Computed values

With r2SCAN ΔSCF on r2SCAN+rVV10 geometries, we obtain for a C atom (bonded to H, 2 C and Co; one of 5 alike) of intact adsorbed CoCp(CO)2 on bare amorphous InGaZnO4 substrate (areal coverage of 0.86 per square nanometer) (remark: not checked against measurements; one small patch, and a learned potential made the glass; a bond of the surface opens) a core-level C 1s binding-energy shift (relative to C bonded to H, 2 C and Co in gaseous CoCp(CO)2) of -0.15 eV, an initial-state part of the C 1s shift (relative to C bonded to H, 2 C and Co in gaseous CoCp(CO)2) of 0.92 eV and a final-state (screening) part of the C 1s shift (relative to C bonded to H, 2 C and Co in gaseous CoCp(CO)2) of -1.07 eV. Calculations on the reaction SiMe3(NMe2) → SiMe3* + NMe2* (opening one of the surface's Si-O bonds; SiMe3(NMe2) = (dimethylamino)trimethylsilane) on OCH3-terminated α-cristobalite SiO2(101) (4.9 OCH3/nm²) (1.63 nm² of surface per supercell) with HSE06-D3(BJ)//r2SCAN+rVV10 (remark: not checked against measurements) yield a ΔE, separated reactants → adsorbed products, annealed surface of 2.06 eV.